Computed values

PSiTa in P4/nmm, no. 129, spin-orbit: if heavy by the bands' velocities (r²SCAN, with PBEsol's spin-orbit correction) => Drude plasma frequency from r2SCAN, SOC-corrected where applicable 2.40 eV
Au2CuTaTe4 in P-42m, no. 111, temperature: 600, carriers: electrons, doping: 19 by DFT (r2SCAN) => AMSET electron mobility along the second-best axis at 600 K 15 cm² V⁻¹ s⁻¹, relative contribution of polar optical phonons to electron scattering in the pure crystal at 600 K 86 %, electron POP scattering rate at 600 K (undoped crystal) 55.2 per ps, electron mobility at n = 10¹⁹ cm⁻³ and 600 K (AMSET) 12 cm² V⁻¹ s⁻¹, electron conductivity σ_n at 600 K (10¹⁹ electrons/cm³, AMSET) 20 S/cm, n-type PF_max at 600 K (AMSET, best axis) 30.2 μW/(cm K²)
ZnNi3O7 in R-3 by DFT (r2SCAN) => magnetization M 0.00 Bohr magnetons per atom
BrI2NaSr in Pnma, no. 62, (010) face by DFT (r2SCAN) (remark: may be polar) => surface energy γ 0.42 J m-2